First-principles data

Fe2CoCu in Pmmm by EAM (force field) -> Hill shear modulus 40.55 GPa, modulus of elasticity (Hill average) 110.4 GPa, Poisson's ratio (Voigt–Reuss–Hill average) 0.361, longitudinal wave velocity of the polycrystalline aggregate 4.734 km/s, speed of sound (shear waves, polycrystal) 2.210 km/s, θD from the mean sound velocity 326.2 K